La₄Zn₂O (space group I4/mmm) was studied in r²SCAN+rVV10, where its modulus of elasticity in shear equals 23 GPa and its Young's modulus E equals 61 GPa. half-Heusler MgAuSn was studied in r²SCAN+rVV10, where its D_calc equals 8.56 g/cm^3, its energy relative to competing phases equals -73 meV per atom, its cohesive energy per atom equals 3.49 eV/atom and its total DOS at the Fermi energy equals 0.33 per eV per atom. SnGeSe2 (space group R3m) was studied in r²SCAN+rVV10, where its K_0 equals 38 GPa. Within r2SCAN, a (010)-oriented surface of Ag₁₆MgCd₇Si₈S₃₂ (space group Cm) (remark: perhaps lowered by a distortion) is found to have a γ_surf of 0.53 J/m2. The (114) surface of Nb3V5 (space group Cmmm) was studied in r2SCAN, where its γ_surf equals 2.23 J/m2. Pd₄AuB (space group C2/c) was studied in r2SCAN, where its formation enthalpy equals -0.23 eV/atom. CaMg₆Zn₂ (space group P3̄1m) was studied in r2SCAN, where its magnetization M equals 0.00 Bohr magnetons per atom. Mg₂CrGa₃ (space group Cmcm) was studied in r2SCAN, where its D_calc equals 4.98 g/cm^3, its energy relative to competing phases equals -28 meV per atom, its cohesive energy per atom equals 2.76 eV/atom and its total DOS at the Fermi energy equals 0.26 per eV per atom. A (0001)-oriented surface of CaPd₂In (space group P6₃/mmc) was studied in r2SCAN, where its γ_surf equals 0.92 J/m2. Within r²SCAN+U+rVV10, spinel LiCrGeO₄ (space group Imma) is found to have a formation enthalpy of -2.24 eV/atom. Within r2SCAN, a (100)-oriented surface of Ag₂HgGeSe₂S₂ (space group C2) (remark: may be polar) is found to have a γ_surf of 0.79 J/m2. Within r2SCAN, Ba₄PtTi₃O₁₂ (space group R3̄m) is found to have an average surface energy γ_avg of the Wulff particle of 1.03 J/m2, an area fraction of the dominant facet family in the Wulff shape of 40 %, a Wulff shape flatness of 1, an elongation of the crystal's equilibrium form of 1.34, a sphericity Ψ of the equilibrium particle shape of 0.93 and an E_f of a 5 nm nanoparticle of -2.881 eV/atom.